| Formula | Case | Functional | Remark | IR band intensity per simulation cell (sum over both field directions parallel to the surface) [km/mol] |
|---|---|---|---|---|
| amorphous SiO2 with 4.1 OH per nm² | band of the twist of CH2 bonded to C and O (one mode per cell) at the reacting site after the step O-H* + SiMe3(OEt) → O-SiMe2(OEt)* + CH4, 1.5 nm² cell | PBEsol | not checked against measurements; one small patch, and a learned potential made the glass; the product may have lower forms; rough, from few k-points | 110 |